{"compound": "amorphous In-Ga-Zn-O (In:Ga:Zn = 1:3:6)", "system": "O atom (neighbours Zn at 1.97 Å (which has 4 O), Zn at 1.97 Å (4 O), In at 2.20 Å (6 O), In at 2.37 Å (6 O)), quenched, defect-free, sample ID 6, 1 eV broadening applied, energy calibrant: measured ZnO peak", "method": "r2SCAN with a full core hole", "remark": "such values missed their lab check; a learned potential made the glass", "oxygen K-edge XAS onset (0.25 Mb cross-section threshold) [eV]": 531.94, "center of mass of the O K-edge XAS spectrum between 528 and 548 eV [eV]": 538.11, "O K-edge NEXAFS peak position (1st of 2) [eV]": 533.5, "energy of the 2nd of 2 peaks in the O K-edge XANES [eV]": 537.5}
{"compound": "pristine (100) face of ZrN", "system": "ordered monolayer of the carboxylic acid C13H26O2 (R-COOH → RCOO* + ½ H2, R = dodecyl), molecules packed at 3.18 per nm², 1 to a cell", "method": "optB88-vdW on rev-vdW-DF2 geometries", "remark": "this kind of calculation missed its lab check; such changes were mostly too negative; noisy by about 0.05 eV", "work function shift ΔΦ on coating [eV]": 0.14}
{"compound": "HF-mediated Si–O bond scission in the SiO2 model cluster Si(OH)F2-OSiH3 in water", "system": "no extra explicit H2O, [etchant] = 1 M, alternative associative pathway, not the lowest found", "method": "LC-ωPBE-D3(BJ)/SMD//B3LYP-D4", "remark": "this method missed its lab check", "Gibbs free energy barrier at 25 °C (largest rise from the reactants or any preceding minimum) [kJ/mol]": 100.5}
{"compound": "W(110), with half a layer of O in threefold hollows (2×1)", "system": "C atom (in C2H5S; bonded to 3 H and C) of reacted EtSH (split into C2H5S (on W) and H (on W)), coverage 0.88 per nm²", "method": "PBEsol ΔSCF on r2SCAN+rVV10 geometries", "remark": "not checked against measurements; other products may be lower", "core-level C 1s binding-energy shift (relative to C bonded to 3 H and C in gaseous EtSH, after adding the adsorbate-free surface's work function) [eV]": -0.94}
{"compound": "Cl elimination from adsorbed CoCl2 to adsorbed CoCl on Si-terminated CoSi2(111) already carrying 9.0 Cl/nm²", "system": "periodic surface cell of 1.12 square nanometres", "method": "harmonic transition-state theory on rev-vdW-DF2", "remark": "this method missed its lab check on clean surfaces' barriers; the saddle has no imaginary mode on a rigid slab; the surface itself rearranges; the layer rearranges into a higher form than its reference, and a lower one may exist; may include a further rebuilding of the surface; any barrier to entering the layer is left out; the saddle is mainly another motion than the bond's breaking", "common logarithm of the reaction probability per surface collision from the gas phase at 300 °C, layer blocking not included": -2.8}
{"compound": "bare wurtzite ZnO(10-10)", "system": "surface Zn atom (bonded to 3 O, and to S of the adsorbate; 0.1 Å above the adsorbate-free surface's top heavy atom; Zn-O 1.91 to 2.01 Å, Zn-adsorbate S 2.43 Å) beside reacted H2S (split into SH (on Zn) and H (on O)), coverage 0.75 per nm²", "method": "r2SCAN ΔSCF on r2SCAN+rVV10 geometries", "remark": "its lab check passed, but had no case like this; its calibration, in a metal, may not carry over; other products may be lower", "Zn 2p3/2 binding energy (referenced to the vacuum level of the adsorbate-free surface, calibrated to one measured line) [eV]": 1026.31}
{"compound": "atomic Cl adsorbed on Al-terminated Al3Ta(110) precovered with 2.9 I per nm²", "system": "1.4 nm² cell", "method": "optB88-vdW//rev-vdW-DF2", "remark": "the same calculation in rev-vdW-DF2 missed its lab check on clean surfaces", "binding energy to the surface (negative if bound) [eV]": -3.69, "ΔE_ads relative to the clean surface (positive = weaker adsorption) [eV]": 0.21}
{"compound": "AlOs", "space_group": "Pm-3m", "system": "zirconium diffusion via vacancies, substituting for Al, as a complex with a vacant Al site", "method": "DFT-r2SCAN", "remark": "in the lowest pair an atom of Os has filled the Al vacancy and left its own site empty", "net atomic charge of Zr from Bader analysis, lowest-energy state [e]": 1.64, "magnetic moment of Zr in the lowest-energy state [μB]": 0, "defect-induced volume change upon relaxation, lowest-energy state [Å³]": 7.0, "minimum Zr-Os distance in the ground state [Å]": 2.67, "minimum Zr-Al distance in the ground state [Å]": 2.95}